First-principles data

Task: estimate the DFT-PBEsol result for HfWTi2O8 (C222) (+3% biaxial strain in the (001) plane).
Answer: maximum first-shell bond length around titanium 2.041 Å and strain component in the direction normal to (001) -3.756 %

Task: estimate the DFT-PBEsol result for FeB-type TiSi (No. 62).
Answer: maximum first-shell bond length around titanium 2.742 Å

Task: estimate the DFT-r2SCAN result for ZrTiSiGe (Pmmm) (+3% uniaxial strain along [001]).
Answer: maximum first-shell bond length around titanium 3.098 Å

Q: What does DFT-PBEsol give for Ba2TiRuO6 (Pmm2)?
A: The maximum first-shell bond length around titanium is 2.008 Å.

Task: estimate the DFT-PBE result for ZrTiSi2 (No. 11) (-1% biaxial strain in the (100) plane).
Answer: maximum first-shell bond length around titanium 2.875 Å and strain component in the direction normal to (100) 0.528 %

Q: What does DFT-PBEsol give for Ti5Nb (No. 25) (-2% biaxial strain in the (001) plane)?
A: The maximum first-shell bond length around titanium is 3.048 Å and the strain component in the direction normal to (001) is 1.680 %.

Task: estimate the DFT-r2SCAN result for HfTi3O8 (Cmmm) (-3% biaxial strain in the (100) plane).
Answer: maximum first-shell bond length around titanium 1.980 Å and strain component in the direction normal to (100) 1.212 %

Q: What does DFT-PBEsol give for Ti3SiO8 (P2/m) (-2.4% biaxial strain in the (001) plane)?
A: The maximum first-shell bond length around titanium is 2.012 Å and the strain component in the direction normal to (001) is 2.707 %.

Q: What does DFT-PBEsol give for C54-TiSi2?
A: The maximum first-shell bond length around titanium is 2.750 Å.

Q: What does DFT-PBE give for Ti3VSi2Ge2 (Pmmm)?
A: The maximum first-shell bond length around titanium is 2.949 Å.

Q: What does DFT-PBEsol give for Hf2TiN3 (C2/m) (-2% uniaxial strain along [001])?
A: The maximum first-shell bond length around titanium is 2.280 Å and the average lateral strain is 0.534 %.

Q: What does DFT-r2SCAN give for TiNbGe2 (No. 65) (at 2.5 GPa)?
A: The maximum first-shell bond length around titanium is 2.582 Å and the ΔV/V_0 is -1.748 %.

Q: What does r²SCAN+D3(BJ) give for TiPt3SSe7 (No. 6) (+1.6% uniaxial strain along [010])?
A: The maximum first-shell bond length around titanium is 2.722 Å and the average lateral strain is -0.672 %.

Task: estimate the DFT-PBEsol result for Pb2SnTiO6 (No. 38) (-0.5% biaxial strain in the (001) plane).
Answer: maximum first-shell bond length around titanium 2.314 Å and strain component in the direction normal to (001) 0.860 %

Task: estimate the DFT-PBEsol result for Ti2HfCN2 (No. 44) (+0.5% uniaxial strain along [100]).
Answer: maximum first-shell bond length around titanium 2.214 Å and average lateral strain -0.113 %

Q: What does DFT-PBEsol give for VTi2ZrN4 (No. 10) (+1% biaxial strain in the (010) plane)?
A: The maximum first-shell bond length around titanium is 2.155 Å and the strain component in the direction normal to (010) is -0.639 %.

Task: estimate the DFT-r2SCAN result for TiSiO4 (No. 3) (+1.5% uniaxial strain along [010]).
Answer: maximum first-shell bond length around titanium 1.820 Å

Q: What does DFT-PBEsol give for Hf2ZrTiN4 (No. 10) (-1% biaxial strain in the (001) plane)?
A: The maximum first-shell bond length around titanium is 2.197 Å and the strain component in the direction normal to (001) is 0.859 %.

Task: estimate the DFT-PBE result for TiPtSi2 (Pmn21) (-0.75% biaxial strain in the (001) plane).
Answer: maximum first-shell bond length around titanium 2.759 Å and strain component in the direction normal to (001) 0.728 %

Task: estimate the DFT-PBEsol result for Ti3NiSi4 (No. 6) (-1% biaxial strain in the (001) plane).
Answer: maximum first-shell bond length around titanium 2.902 Å and strain component in the direction normal to (001) 1.956 %

Task: estimate the DFT-PBEsol result for TiO2-II (No. 60) (+2.4% biaxial strain in the (010) plane).
Answer: maximum first-shell bond length around titanium 2.076 Å and strain component in the direction normal to (010) -2.301 %

Q: What does DFT-r2SCAN give for Ti2PtPdSi4 (No. 6) (+1% uniaxial strain along [010])?
A: The maximum first-shell bond length around titanium is 2.846 Å and the average lateral strain is -0.421 %.

Q: What does DFT-PBEsol give for HfTiO4 (No. 12) (+0.8% biaxial strain in the (001) plane)?
A: The maximum first-shell bond length around titanium is 1.994 Å and the strain component in the direction normal to (001) is -0.744 %.

Q: What does DFT-PBEsol give for TiNbCo4Al2 (No. 25)?
A: The maximum first-shell bond length around titanium is 2.740 Å.

Q: What does DFT-PBEsol give for WTiO4 (No. 65) (-1% uniaxial strain along [001])?
A: The maximum first-shell bond length around titanium is 1.995 Å and the average lateral strain is 0.310 %.

Task: estimate the DFT-PBEsol result for Ti3VSi8 (No. 21) (+1% biaxial strain in the (001) plane).
Answer: maximum first-shell bond length around titanium 2.774 Å and strain component in the direction normal to (001) -0.346 %

Q: What does DFT-r2SCAN give for Ta5TiC6 (No. 12) (-1.5% biaxial strain in the (001) plane)?
A: The maximum first-shell bond length around titanium is 2.194 Å and the strain component in the direction normal to (001) is 1.006 %.

Task: estimate the DFT-PBE result for Hf3Ti5Si8 (No. 6) (+1.5% biaxial strain in the (001) plane).
Answer: maximum first-shell bond length around titanium 2.824 Å and strain component in the direction normal to (001) -0.778 %

Q: What does PBE+D3(BJ) give for TiS3 (No. 11) (-0.75% biaxial strain in the (001) plane)?
A: The maximum first-shell bond length around titanium is 2.594 Å and the strain component in the direction normal to (001) is 0.308 %.

Q: What does DFT-PBE give for TiSiC2 (No. 8) (at 6 GPa)?
A: The maximum first-shell bond length around titanium is 2.059 Å and the ΔV/V_0 is -3.086 %.

Task: estimate the DFT-PBEsol result for Hf2ZrTiO8 (No. 21) (+1.5% biaxial strain in the (001) plane).
Answer: maximum first-shell bond length around titanium 2.052 Å and strain component in the direction normal to (001) -1.831 %

Q: What does DFT-PBE give for Ba3Ti2SnO9 (No. 38) (+2.4% uniaxial strain along [001])?
A: The maximum first-shell bond length around titanium is 2.281 Å and the average lateral strain is -0.264 %.